MoAs2 (space group C2/m), +1.6% biaxial strain in the (001) plane by DFT (PBEsol) => density of electronic states g(E) within roughly 0.2 eV on either side of the Fermi level 0.387 states/eV per atom, strain energy 7.703 meV/atom, ⟨σ_∥⟩ (tension positive) 4.490 GPa
SnCSi (space group Imm2) by DFT (PBEsol) => ΔE_f 0.59 eV atom⁻¹
Lu3O4Br (space group P4/mmm) by DFT (PBEsol) (remark: without LO-TO splitting) => ω_max(Γ) 567 1/cm
TaMo₂ (space group Fd3̄m) by PET-MAD-S 1.6 (machine-learned potential) => compression modulus 219 GPa
LuAlB₂O₆ (space group R3̄) by DFT (PBEsol) => minimum optical phonon frequency ω_min at the Γ point (imaginary modes negative) 136.6 1/cm, average high-frequency dielectric constant 3.430, mean κ_lat (T = 300 K) 11.32 W/m-K, lattice contribution to the thermal conductivity normal to the c axis at 300 K 11.85 W/m-K, c-axis component of the lattice thermal conductivity tensor at 300 K 10.26 W/m-K, mean κ_lat of the monoisotopic crystal at T = 300 K 11.39 W/m-K
V3Ni2 (space group I4/mmm), +1% uniaxial strain along [001] by MEAM (force field) => minimum optical phonon frequency ω_min at the Γ point (imaginary modes negative) 85.74 1/cm
ScZn₂Al (space group P4/mmm), at the lattice parameters of ScZn₂Ga by hybrid DFT (HSE06) => computed band gap E_g 0.00 eV
Y₂CrN (space group R3̄m) by DFT (PBEsol) => cell volume per atom 18.8 Å³ per atom
Ta3Mo2Rh (space group P4/mmm) by BEEF-vdW => density of electronic states g(E) within roughly 0.4 eV on either side of the Fermi level 0.674 states/eV per atom
YLuRu₄Ge₂Si₂ (space group Amm2) by AM05 => density of electronic states g(E) within roughly 0.4 eV on either side of the Fermi level 0.526 states/eV per atom, YRu₂GeSi–LuRu₂GeSi mixing energy (I4mm endmembers as reference) 0.853 meV/atom
PdPtSi (space group F4̄3m) by DFT (r2SCAN) => density of electronic states g(E) within roughly 0.2 eV on either side of the Fermi level 0.443 states/eV per atom, ⟨v_F⟩ 6.664 10⁵ m/s
VNbP₂ (space group P3̄m1) by r2SCAN+SOC => cell volume per atom 14.7 Å³ per atom